## strontium hafnium oxide (space group P4/mbm), uniaxial [110] strain of +1.5%, laterally clamped
CHGNet 0.3.0+D3(BJ) (machine-learned potential) results
elastic strain energy: 2.551 meV per atom
uniaxial tensile stress (negative in compression): 3.906 GPa

## CoNb₃S₆ (space group P6₃22), +1.5% equibiaxial strain in (0001)
SevenNet-0 (machine-learned potential) results
elastic strain energy: 5.306 meV per atom
average in-plane stress (σ_xx + σ_yy)/2 (tensile > 0): 3.268 GPa

## In2GaAsSb2 (space group Pmn21), +2.4% uniaxial strain along [100]
r²SCAN results
elastic strain energy: 3.680 meV per atom
uniaxial tensile stress (negative in compression): 1.503 GPa

## ordered Hf₀.₂₅Ti₀.₇₅O₂ (space group Immm), uniaxially strained by -0.75% along [010]
PET-OMAD-S (machine-learned potential) results
elastic strain energy: 0.746 meV per atom
uniaxial tensile stress (negative in compression): -2.930 GPa

## ordered Ta₀.₂Nb₀.₈N (space group P-6m2), under biaxial strain of +1.5% in the (0001) plane, other dimensions fixed
PET-OMat-S (machine-learned potential) results
elastic strain energy: 11.50 meV per atom
average in-plane stress (σ_xx + σ_yy)/2 (tensile > 0): 10.69 GPa

## wurtzite aluminium arsenide (space group P6₃mc), uniaxially strained by -3.6% along [11-20]
RPBE results
elastic strain energy: 10.65 meV per atom
uniaxial tensile stress (negative in compression): -4.002 GPa

## BaAl₂B₂O₇ (space group R32), +1.5% equibiaxial strain in (0001)
PBEsol results
elastic strain energy: 3.280 meV per atom
average in-plane stress (σ_xx + σ_yy)/2 (tensile > 0): 2.578 GPa

## ordered Sn₀.₈₇₅Si₀.₁₂₅ (space group P3m1), +0.75% equibiaxial strain in (10-10)
r²SCAN results
elastic strain energy: 1.156 meV per atom
average in-plane stress (σ_xx + σ_yy)/2 (tensile > 0): 0.734 GPa

## In₂Ga₂Se₃Te (space group P3m1), -4.5% equibiaxial strain in (0001)
PBE+D3(BJ) results
elastic strain energy: 33.80 meV per atom
average in-plane stress (σ_xx + σ_yy)/2 (tensile > 0): -4.516 GPa

## NaMnSb (space group P4/nmm), uniaxially strained by -2% along [110]
CHGNet 0.3.0 (machine-learned potential) results
elastic strain energy: 1.073 meV per atom
uniaxial tensile stress (negative in compression): -0.684 GPa

## Ge₂As₂Te₅ (space group P-3m1), under biaxial strain of +2.4% in the (0001) plane, other dimensions fixed
rVV10 results
elastic strain energy: 10.76 meV per atom
average in-plane stress (σ_xx + σ_yy)/2 (tensile > 0): 2.339 GPa

## ordered Mg₀.₇₅Zn₀.₂₅O (space group Pmmm), uniaxially strained by -3% along [100]
PBEsol results
elastic strain energy: 8.256 meV per atom
uniaxial tensile stress (negative in compression): -9.381 GPa